Ga3In2Mg8 in #65; DFT (r2SCAN); spectral extent of optical hyperbolicity: 0.00 eV; mean imaginary part of the interband dielectric function from 800 to 2500 nm: 34
Ca2PtZn4Ge3 in P-4m2; DFT (r2SCAN); Pt 5d electron count per atom (filled states): 9.3; platinum 5d band centre (filled states only, Fermi level at zero): -3.06 eV; Zn 3d electron count per atom (filled states): 10; zinc 3d band centre (filled states only, Fermi level at zero): -7.64 eV; Ge 4s electron count per atom (filled states): 1.7; germanium 4s band centre (filled states only, Fermi level at zero): -8.84 eV
GaPd2SrGe in #129; DFT (r2SCAN); electronic density of states at the Fermi level N(EF): 0.54 per eV per atom
ordered Ba0.5Sr0.5Zn2 in #71; DFT (r2SCAN); spectral extent of optical hyperbolicity: 0.00 eV; mean imaginary part of the interband dielectric function from 800 to 2500 nm: 34